In-Ga-Zn oxide (amorphous, 3:1:1 metal atomic ratio), Ga atom (neighbours O at 1.87, 1.91 and 1.96 Å; nearest metal Ga at 2.89 Å; 1.64 Å from the defect) with the most spin in its sphere at an O vacancy holding one H (charge 0; as H on metal; the missing O was bonded to 3 In and 1 Ga; nearest metals Ga at 1.6 Å, In at 2.3 Å, In at 2.5 Å, In at 3.6 Å and Ga at 3.8 Å) / HSE06 on r2SCAN geometries (remark: a learned potential made the glass; it may ionize in a larger cell; this form is never the stable one in HSE06) / s-channel spin population in the atom's projector augmented-wave sphere: 0.184 electrons / p-orbital spin population in the atom's PAW sphere: 0.089 electrons / l = 2 spin population in the atom's PAW augmentation sphere: 0.010 electrons
a-InGaZnO4 at a low density of 4.75 g/cm³, Zn atom (neighbours O at 1.87, 1.95 and 1.97 Å; nearest metal In at 2.98 Å; 2.03 Å from the defect) at an O vacancy (charge +1; the missing O was bonded to 1 In, 1 Ga and 1 Zn; nearest metals In at 1.8 Å, Zn at 2.0 Å, Ga at 2.8 Å, In at 3.6 Å and Zn at 4.0 Å) / HSE06 on r2SCAN geometries (remark: a learned potential made the glass; this form is never the stable one in HSE06) / s-channel spin population in the atom's projector augmented-wave sphere: 0.009 electrons / p-orbital spin population in the atom's PAW sphere: 0.025 electrons / l = 2 spin population in the atom's PAW augmentation sphere: 0.012 electrons
In-Ga-Zn oxide (amorphous, 1:3:2 metal atomic ratio), In atom (neighbours O at 2.11, 2.18, 2.18, 2.22, 2.23 and 2.26 Å; nearest metal Ga at 3.06 Å; 4.13 Å from the defect) at interstitial H (charge 0; as H on metal; nearest metals Zn at 1.7 Å, Zn at 1.9 Å, Zn at 2.7 Å, In at 2.8 Å and Zn at 2.8 Å) / LAK on r2SCAN geometries (remark: a learned potential made the glass; this form is never the stable one in HSE06) / s-channel spin population in the atom's projector augmented-wave sphere: -0.001 electrons / p-orbital spin population in the atom's PAW sphere: 0.000 electrons / l = 2 spin population in the atom's PAW augmentation sphere: 0.001 electrons
indium gallium oxide (amorphous, 1 In per 5 Ga), In atom (neighbours O at 2.09, 2.11, 2.17, 2.18 and 2.24 Å; nearest metal Ga at 3.10 Å; 2.15 Å from the defect) at an O vacancy (charge +1; the missing O was bonded to 1 In and 2 Ga; nearest metals Ga at 1.8 Å, Ga at 2.0 Å, In at 2.1 Å, Ga at 3.6 Å and Ga at 3.6 Å) / HSE06 on r2SCAN geometries (remark: a learned potential made the glass; this form is never the stable one in HSE06) / s-channel spin population in the atom's projector augmented-wave sphere: 0.020 electrons / p-orbital spin population in the atom's PAW sphere: 0.016 electrons / l = 2 spin population in the atom's PAW augmentation sphere: 0.008 electrons
gallium zinc oxide (amorphous, 1 Ga per 1 Zn), Ga atom (neighbours O at 1.80, 1.84, 1.84 and 1.85 Å; nearest metal Zn at 2.79 Å; 3.42 Å from the defect) at an O vacancy holding one H (charge 0; as H on metal; the missing O was bonded to 1 Ga and 3 Zn; nearest metals Zn at 1.7 Å, Zn at 2.0 Å, Ga at 2.2 Å, Zn at 2.7 Å and Ga at 3.3 Å) / LAK on r2SCAN geometries (remark: a learned potential made the glass; this form is never the stable one in HSE06) / s-channel spin population in the atom's projector augmented-wave sphere: -0.002 electrons / p-orbital spin population in the atom's PAW sphere: -0.004 electrons / l = 2 spin population in the atom's PAW augmentation sphere: -0.001 electrons
In-Ga-Zn oxide (amorphous, 1:4:1 metal atomic ratio), Zn atom (neighbours O at 1.90, 1.96, 1.98, 2.11 and 2.30 Å; nearest metal Ga at 2.70 Å; 5.19 Å from the defect) at an O vacancy (charge +1; the missing O was bonded to 1 In, 1 Ga and 1 Zn; nearest metals Ga at 1.7 Å, In at 2.0 Å, Zn at 2.5 Å, Ga at 3.2 Å and Ga at 3.5 Å) / r2SCAN (remark: a learned potential made the glass; this form is never the stable one in HSE06) / s-channel spin population in the atom's projector augmented-wave sphere: 0.002 electrons / p-orbital spin population in the atom's PAW sphere: 0.002 electrons / l = 2 spin population in the atom's PAW augmentation sphere: 0.003 electrons
indium zinc oxide (amorphous, 1 In per 5 Zn), O atom (neighbours Zn at 1.98 Å (which has 3 O), Zn at 2.01 Å (4 O), In at 2.11 Å (4 O), Zn at 2.14 Å (5 O); 2.71 Å from the defect) at an O vacancy (charge +1; the missing O was bonded to 1 In and 4 Zn; nearest metals Zn at 2.0 Å, Zn at 2.0 Å, Zn at 2.0 Å, In at 2.5 Å and Zn at 2.7 Å) / LAK on r2SCAN geometries (remark: a learned potential made the glass; it may ionize in a larger cell; this form is never the stable one in HSE06) / s-channel spin population in the atom's projector augmented-wave sphere: 0.002 electrons / p-orbital spin population in the atom's PAW sphere: 0.037 electrons
indium gallium oxide (amorphous, 1 In per 2 Ga), O atom (neighbours Ga at 1.94 Å (which has 5 O), Ga at 2.10 Å (6 O), In at 2.25 Å (5 O), In at 2.28 Å (3 O); 2.38 Å from the defect) at an O vacancy holding one H (charge 0; as H on metal; the missing O was bonded to 2 In and 1 Ga; nearest metals Ga at 1.8 Å, In at 2.2 Å, In at 2.3 Å, Ga at 3.0 Å and Ga at 3.4 Å) / r2SCAN (remark: a learned potential made the glass; this form is never the stable one in HSE06) / s-channel spin population in the atom's projector augmented-wave sphere: 0.003 electrons / p-orbital spin population in the atom's PAW sphere: 0.042 electrons
gallium zinc oxide (amorphous, 1 Ga per 5 Zn), Ga atom (neighbours O at 1.83, 1.86, 1.86 and 1.89 Å; nearest metal Zn at 2.91 Å; 5.05 Å from the defect) at an O vacancy (charge +1; the missing O was bonded to 4 Zn; nearest metals Zn at 1.8 Å, Zn at 2.3 Å, Zn at 2.5 Å, Zn at 2.7 Å and Zn at 3.1 Å) / r2SCAN (remark: a learned potential made the glass; it may ionize in a larger cell; this form is never the stable one in HSE06) / s-channel spin population in the atom's projector augmented-wave sphere: 0.005 electrons / p-orbital spin population in the atom's PAW sphere: 0.004 electrons / l = 2 spin population in the atom's PAW augmentation sphere: 0.001 electrons
amorphous In-Ga-Zn oxide (In:Ga:Zn = 1:1:4), Ga atom (neighbours O at 1.82, 1.89, 1.89, 2.04 and 2.09 Å; nearest metal Zn at 2.84 Å; 2.35 Å from the defect) at interstitial H (charge 0; as H on metal; nearest metals Zn at 1.8 Å, Zn at 2.1 Å, Ga at 2.4 Å, Zn at 2.4 Å and Zn at 2.9 Å) / r2SCAN (remark: a learned potential made the glass; this form is never the stable one in HSE06) / s-channel spin population in the atom's projector augmented-wave sphere: -0.003 electrons / p-orbital spin population in the atom's PAW sphere: -0.004 electrons / l = 2 spin population in the atom's PAW augmentation sphere: 0.000 electrons
amorphous In-Ga oxide (In:Ga = 1:1), In atom (neighbours O at 2.01, 2.11, 2.12, 2.20 and 2.57 Å; H at 2.21 Å; nearest metal In at 3.36 Å; 2.21 Å from the defect) at an O vacancy holding two H (charge +1; as H2; the missing O was bonded to 3 Ga; nearest metals Ga at 1.8 Å, Ga at 2.2 Å, Ga at 2.3 Å, Ga at 3.3 Å and In at 3.4 Å) / r2SCAN (remark: a learned potential made the glass; it may ionize in a larger cell; this form is never the stable one in HSE06) / s-channel spin population in the atom's projector augmented-wave sphere: 0.041 electrons / p-orbital spin population in the atom's PAW sphere: 0.029 electrons / l = 2 spin population in the atom's PAW augmentation sphere: 0.008 electrons
amorphous In-Ga-Zn oxide (In:Ga:Zn = 2:1:1), Zn atom (neighbours O at 1.89, 1.93, 2.03, 2.13 and 2.34 Å; nearest metal Ga at 2.86 Å; 4.34 Å from the defect) at interstitial H (charge 0; as H on metal; nearest metals Ga at 1.9 Å, Zn at 2.6 Å, Ga at 2.7 Å, Ga at 2.8 Å and In at 2.9 Å) / HSE06 on r2SCAN geometries (remark: a learned potential made the glass; this form is never the stable one in HSE06) / s-channel spin population in the atom's projector augmented-wave sphere: -0.001 electrons / p-orbital spin population in the atom's PAW sphere: 0.000 electrons / l = 2 spin population in the atom's PAW augmentation sphere: 0.003 electrons